compound  symmetry  system  functional  remark  result
beta-Ga2O3  C2/m  complex of a substitutional Li impurity at the Ga site and a substitutional Sn impurity at the Ga site, most favourable atomic arrangement for each defect charge  DFT-HSE06  not checked against measurements  relaxation volume for q = -1, E_F at the VBM 8.5 Å3; relaxation volume of the defect with charge -1, electron chemical potential at the CBM 1.1 Å3; rate of change of the formation energy with equibiaxial tensile strain in (001), charge -1, Fermi level at the top of the valence band -125 meV/%; strain derivative of the defect formation energy under uniaxial tension along [100], charge state -1, Fermi level at the VBM -30 meV/%
zinc-blende GaAs  F-43m  complex of a substitutional N impurity at the As site and a vacancy on the Ga sublattice, most favourable atomic arrangement for each defect charge  DFT-r2SCAN  -  relaxation volume for q = -3, E_F at the VBM -31.6 Å3; relaxation volume of the defect with charge -3, electron chemical potential at the CBM -84.8 Å3; rate of change of the formation energy with equibiaxial tensile strain in (001), charge -3, Fermi level at the top of the valence band 164 meV/%; rate of change of the formation energy with uniaxial-stress tensile strain along [110], q = -3, Fermi energy at the valence band edge, lowest value over orientations 55 meV/%; formation energy change per unit tensile strain under [110] uniaxial stress, highest value over orientations, q = -3, E_F at the valence band maximum 106 meV/%
θ-Al2O3  C2/m  Hf on Al's site next to Mg on Al's site, in its lowest form at each charge  DFT-HSE06  not checked against measurements  relaxation volume for q = -1, E_F at the VBM 17.2 Å3; relaxation volume of the defect with charge -1, electron chemical potential at the CBM 9.9 Å3
monoclinic ZrO2  -  complex of a substitutional Nb impurity at the Zr site and a substitutional Sr impurity at the Zr site, most favourable atomic arrangement for each defect charge  DFT-HSE06  the pair may not be bound; not checked against measurements  relaxation volume for q = -3, E_F at the VBM 14.5 Å3; relaxation volume of the defect with charge -3, electron chemical potential at the CBM 16.2 Å3
diamond cubic Si  -  complex of Au on a lattice site and the Fe interstitial, most favourable atomic arrangement for each defect charge  DFT-r2SCAN  the spin is unsure  relaxation volume for q = +1, E_F at the VBM 5.9 Å3; relaxation volume of the defect with charge +1, electron chemical potential at the CBM 3.1 Å3; minimum dE_f/dε over defect orientations for biaxial tensile strain in the (001) plane, q = +1, E_F at the VBM -67 meV/%; (dE_f/dε_∥)_max over orientations, (001) biaxial strain, tension positive, q = +1, E_F = E_VBM -2 meV/%; rate of change of the formation energy with uniaxial-stress tensile strain along [110], q = +1, Fermi energy at the valence band edge, lowest value over orientations -66 meV/%; formation energy change per unit tensile strain under [110] uniaxial stress, highest value over orientations, q = +1, E_F at the valence band maximum 39 meV/%
4H-SiC  P63mc  Al on Si's site next to Be on Si's site, in its lowest form at each charge  DFT-r2SCAN  the pair may not be bound; not checked against measurements  relaxation volume for q = -2, E_F at the VBM 3.5 Å3; relaxation volume of the defect with charge -2, electron chemical potential at the CBM 2.7 Å3; rate of change of the formation energy with equibiaxial tensile strain in (001), charge -2, Fermi level at the top of the valence band -32 meV/%; rate of change of the formation energy with uniaxial-stress tensile strain along [100], q = -2, Fermi energy at the valence band edge, lowest value over orientations -28 meV/%; formation energy change per unit tensile strain under [100] uniaxial stress, highest value over orientations, q = -2, E_F at the valence band maximum -6 meV/%
cubic GaP  -  substitutional Sb impurity at the Ga site, most favourable atomic arrangement for each defect charge  DFT-HSE06  not checked against measurements  defect relaxation volume for q = 0 18.0 Å3; slope of the defect formation energy versus biaxial strain in the (001) plane (tensile positive) for charge state 0 -113 meV/%; ∂E_form/∂ε for [110] uniaxial loading with free lateral relaxation, tensile strain positive, charge 0 -55 meV/%
alpha-quartz SiO2  -  complex of a substitutional S impurity at the O site and the O self-interstitial, most favourable atomic arrangement for each defect charge  DFT-HSE06  not checked against measurements  defect relaxation volume for q = 0 40.8 Å3; slope of the defect formation energy versus biaxial strain in the (001) plane (tensile positive) for charge state 0 -127 meV/%; dE_f/dε for uniaxial stress ∥ [100] (ε > 0 in tension, q = 0, min. over orientations) -72 meV/%; rate of change of the formation energy with uniaxial-stress tensile strain along [100], q = 0, highest value over orientations -53 meV/%
rutile SnO2  P42/mnm  complex of a substitutional Ga impurity at the Sn site and a substitutional Sb impurity at the Sn site, most favourable atomic arrangement for each defect charge  DD-r²SCAN  not checked against measurements  relaxation volume for q = +1, E_F at the VBM -6.1 Å3; relaxation volume of the defect with charge +1, electron chemical potential at the CBM 2.5 Å3
wurtzite GaN  P63mc  Mn on Ga's site next to Si on Ga's site, in its lowest form at each charge  DD-r²SCAN  the pair may not be bound; not checked against measurements  relaxation volume for q = +2, E_F at the VBM -4.3 Å3; relaxation volume of the defect with charge +2, electron chemical potential at the CBM 7.8 Å3; rate of change of the formation energy with equibiaxial tensile strain in (001), charge +2, Fermi level at the top of the valence band -17 meV/%; rate of change of the formation energy with uniaxial-stress tensile strain along [100], q = +2, Fermi energy at the valence band edge, lowest value over orientations -49 meV/%; formation energy change per unit tensile strain under [100] uniaxial stress, highest value over orientations, q = +2, E_F at the valence band maximum 27 meV/%
ordered Hf0.5Zr0.5O2  Pc  complex of a substitutional Al impurity at the Zr site and a substitutional Ta impurity at the Hf site, ordered alloy, lowest-energy configuration for each charge state  DD-r²SCAN  not checked against measurements  relaxation volume for q = -2, E_F at the VBM 1.2 Å3; relaxation volume of the defect with charge -2, electron chemical potential at the CBM -3.1 Å3; rate of change of the formation energy with equibiaxial tensile strain in (001), charge -2, Fermi level at the top of the valence band -18 meV/%; strain derivative of the defect formation energy under uniaxial tension along [100], charge state -2, Fermi level at the VBM 7 meV/%
monoclinic HfO2  -  complex of a substitutional W impurity at the Hf site and a substitutional Y impurity at the Hf site, most favourable atomic arrangement for each defect charge  DD-r²SCAN  not checked against measurements  relaxation volume for q = +1, E_F at the VBM 0.3 Å3; relaxation volume of the defect with charge +1, electron chemical potential at the CBM 1.5 Å3; rate of change of the formation energy with equibiaxial tensile strain in (001), charge +1, Fermi level at the top of the valence band -8 meV/%; strain derivative of the defect formation energy under uniaxial tension along [100], charge state +1, Fermi level at the VBM 27 meV/%
Ti5Si3  P63/mcm  Ar interstitial, ground-state configuration, Ar adjacent to 6 Ti  DFT-r2SCAN  rough, from a coarse k-mesh  relaxation volume ΔV_rel 13.3 Å3
ZrSi2  Cmcm  B trapped at a vacancy of Zr, B next to 3 Si and 1 Zr, host Si displaced off the lattice sites  DFT-r2SCAN  rough, from a coarse k-mesh  relaxation volume ΔV_rel -9.5 Å3
C  Fd-3m  Al on C's site next to Mg on C's site, in its lowest form at each charge  DFT-r2SCAN  -  defect relaxation volume for q = 0 16.7 Å3; biaxial strain coefficient of the defect formation energy ((001) plane, tensile positive), lowest value over all orientations, charge state 0 -876 meV/%; largest (most positive or least negative) strain derivative of the formation energy among defect orientations, (001) biaxial tension, q = 0 -818 meV/%; dE_f/dε for uniaxial stress ∥ [110] (ε > 0 in tension, q = 0, min. over orientations) -598 meV/%; rate of change of the formation energy with uniaxial-stress tensile strain along [110], q = 0, highest value over orientations -267 meV/%
zinc-blende InP  F-43m  substitutional Au impurity at the In site, most favourable atomic arrangement for each defect charge  DFT-r2SCAN  -  relaxation volume for q = -2, E_F at the VBM -6.7 Å3; relaxation volume of the defect with charge -2, electron chemical potential at the CBM -34.1 Å3; rate of change of the formation energy with equibiaxial tensile strain in (001), charge -2, Fermi level at the top of the valence band 26 meV/%; strain derivative of the defect formation energy under uniaxial tension along [110], charge state -2, Fermi level at the VBM 13 meV/%
cubic Sc2O3  -  complex of a substitutional Zr impurity at the Sc site and the H interstitial, most favourable atomic arrangement for each defect charge  DFT-HSE06  not checked against measurements  defect relaxation volume for q = 0 3.9 Å3; biaxial strain coefficient of the defect formation energy ((001) plane, tensile positive), lowest value over all orientations, charge state 0 -57 meV/%; largest (most positive or least negative) strain derivative of the formation energy among defect orientations, (001) biaxial tension, q = 0 -45 meV/%; dE_f/dε for uniaxial stress ∥ [110] (ε > 0 in tension, q = 0, min. over orientations) -39 meV/%; rate of change of the formation energy with uniaxial-stress tensile strain along [110], q = 0, highest value over orientations -5 meV/%
bixbyite Y2O3  -  complex of a substitutional Ge impurity at the Y site and a vacancy on the O sublattice, most favourable atomic arrangement for each defect charge  DFT-r2SCAN  not checked against measurements  relaxation volume for q = +3, E_F at the VBM -7.1 Å3; relaxation volume of the defect with charge +3, electron chemical potential at the CBM 6.0 Å3; minimum dE_f/dε over defect orientations for biaxial tensile strain in the (001) plane, q = +3, E_F at the VBM 60 meV/%; (dE_f/dε_∥)_max over orientations, (001) biaxial strain, tension positive, q = +3, E_F = E_VBM 69 meV/%; rate of change of the formation energy with uniaxial-stress tensile strain along [110], q = +3, Fermi energy at the valence band edge, lowest value over orientations -15 meV/%; formation energy change per unit tensile strain under [110] uniaxial stress, highest value over orientations, q = +3, E_F at the valence band maximum 69 meV/%
zircon-type ZrSiO4  -  Fe interstitial, in the lowest-energy configuration along its migration path  DFT-HSE06  not checked against measurements  relaxation volume for q = +3, E_F at the VBM 12.4 Å3; relaxation volume of the defect with charge +3, electron chemical potential at the CBM 25.6 Å3
Ni2Si  Pnma  B migration by the interstitial mechanism, at the highest saddle for diffusion in three dimensions, B next to 5 Ni and 2 Si  DFT-r2SCAN  rough, from a coarse k-mesh  relaxation volume ΔV_rel 11.9 Å3
hexagonal La2O3  P-3m1  complex of a substitutional Si impurity at the La site and a substitutional Sr impurity at the La site, most favourable atomic arrangement for each defect charge  DFT-r2SCAN  not checked against measurements  relaxation volume for q = -2, E_F at the VBM 6.7 Å3; relaxation volume of the defect with charge -2, electron chemical potential at the CBM 6.1 Å3; rate of change of the formation energy with equibiaxial tensile strain in (001), charge -2, Fermi level at the top of the valence band -120 meV/%; rate of change of the formation energy with uniaxial-stress tensile strain along [100], q = -2, Fermi energy at the valence band edge, lowest value over orientations -27 meV/%; formation energy change per unit tensile strain under [100] uniaxial stress, highest value over orientations, q = -2, E_F at the valence band maximum -17 meV/%
sinoite (Si2N2O)  -  complex of a substitutional Al impurity at the Si site and a substitutional F impurity at the O site, most favourable atomic arrangement for each defect charge  DFT-r2SCAN  not checked against measurements  defect relaxation volume for q = 0 6.6 Å3; slope of the defect formation energy versus biaxial strain in the (001) plane (tensile positive) for charge state 0 -72 meV/%; ∂E_form/∂ε for [100] uniaxial loading with free lateral relaxation, tensile strain positive, charge 0 0 meV/%
B4 ZnO  -  complex of a substitutional S impurity at the O site and a substitutional S impurity at the O site, most favourable atomic arrangement for each defect charge  DFT-HSE06  the pair may not be bound; not checked against measurements  defect relaxation volume for q = 0 24.6 Å3; slope of the defect formation energy versus biaxial strain in the (001) plane (tensile positive) for charge state 0 -221 meV/%; ∂E_form/∂ε for [100] uniaxial loading with free lateral relaxation, tensile strain positive, charge 0 -62 meV/%
Al5W  P6322  complex of the C interstitial and a vacancy on the Al sublattice, Al(6g) vacancy  DFT-r2SCAN  -  ΔV_rel, 216-site supercell 3.3 Å3; separation between the defect atom and its nearest W neighbour 1.96 Å; d(C–vac) 1.93 Å